At the PBEsol level, the Mg-Ti-Pt compound MgTi3Pt4 (#166) shows a formation energy of -0.84 eV atom⁻¹.